r²SCAN+rVV10 run on one Mn adatom on free-standing graphene with a H-saturated four-atom hole (one C and its three neighbours removed), one H per each of 6 edge atoms, where it lands, in a periodic sheet of 74 atoms finished: work function on the side with the atom = 4.25 eV
rev-vdW-DF2 run on overlayer of CN on Si-terminated NbSi₂(10-12), 1.53 nm² cell finished: Φ at 5.2 adsorbates per nm² = 5.17 eV, mean Bader charge per adsorbate at 5.2 per nm² = -1.87 e, Φ at 6.5 adsorbates per nm² = 5.14 eV, mean Bader charge per adsorbate at 6.5 per nm² = -1.77 e
r²SCAN+rVV10 run on bare WC(0001), ending in W, 0.88 nm² cell finished: work function = 5.17 eV
rev-vdW-DF2 run on surface-bound (CH₃)₃CN on the (110) facet of tungsten, 1.14 nm² cell finished: Φ at 0.9 adsorbates per nm² = 4.43 eV, mean Bader charge per adsorbate at 0.9 per nm² = -0.96 e, Φ at 1.8 adsorbates per nm² = 4.05 eV, mean Bader charge per adsorbate at 1.8 per nm² = -0.98 e, Φ at 2.6 adsorbates per nm² = 3.75 eV, mean Bader charge per adsorbate at 2.6 per nm² = -0.99 e
rev-vdW-DF2 run on CH* on Si/Ti-terminated Ti₅Si₃(0001), 1.44 nm² cell finished: Φ at 2.1 adsorbates per nm² = 4.29 eV, mean Bader charge per adsorbate at 2.1 per nm² = -1.42 e
rev-vdW-DF2 run on Cp adlayer on Al-terminated Al₃Ti(110), 1.4 nm² cell finished: Φ at 2.9 adsorbates per nm² = 4.28 eV, mean Bader charge per adsorbate at 2.9 per nm² = -0.75 e, Φ at 3.6 adsorbates per nm² = 4.02 eV, mean Bader charge per adsorbate at 3.6 per nm² = -0.78 e, Φ at 4.3 adsorbates per nm² = 4.16 eV, mean Bader charge per adsorbate at 4.3 per nm² = -0.74 e
r2SCAN meta-GGA run on RhSi (Pnma, #62), unsupported (001) film with a thickness of 0.32 nm, made, 4 atomic layers, both faces Si-terminated and cut 0.93 Å above the next Rh layer (remark: this method missed its lab check on elements' work functions; the relaxation wasn't fully converged; magnetic here, unlike the bulk, perhaps spuriously) finished: work function = 4.78 eV
rev-vdW-DF2 run on adlayer of HfCp on Si-terminated HfSi(210) (axes b < c < a), 1.07 nm² cell finished: Φ at 4.7 adsorbates per nm² = 3.00 eV, mean Bader charge per adsorbate at 4.7 per nm² = 0.23 e
rev-vdW-DF2//r²SCAN+rVV10 run on initially bare NiAl(110), after adsorbing 1.1 N per nm², 0.92 nm² cell (remark: r2SCAN+rVV10 missed its lab check on level shifts) finished: work function = 4.80 eV, Φ(modified) − Φ(unmodified) = -0.09 eV
r²SCAN+rVV10 run on coherent Ni/TiN(100) film-substrate system, with Ni strained to the bare substrate, 3 monolayers finished: work function = 4.31 eV, d_min between first-ML atoms and substrate N = 1.88 Å, Bader charge q per atom, first atomic layer = -0.03 e, abs(μ_spin) per atom (Hirshfeld, top layer) = 0.92 Bohr magnetons, d-band center of the top layer relative to the Fermi level = -1.62 eV
rev-vdW-DF2 run on CH₃ adsorbate layer on the mixed Si–Ti termination of C54 TiSi₂(131) (axis convention a < b < c), 1.11 nm² cell finished: Φ at 7.2 adsorbates per nm² = 3.72 eV, mean Bader charge per adsorbate at 7.2 per nm² = -0.64 e, Φ at 8.1 adsorbates per nm² = 4.02 eV, mean Bader charge per adsorbate at 8.1 per nm² = -0.61 e, Φ at 9.0 adsorbates per nm² = 4.00 eV, mean Bader charge per adsorbate at 9.0 per nm² = -0.61 e
r²SCAN+rVV10 run on pseudomorphic Nb on Ag(110), 2 monolayers finished: work function = 3.78 eV, d_min between first-ML atoms and substrate Ag = 2.95 Å, Bader charge q per atom, first atomic layer = 0.43 e, abs(μ_spin) per atom (Hirshfeld, top layer) = 0.40 Bohr magnetons, d-band center of the top layer relative to the Fermi level = 0.67 eV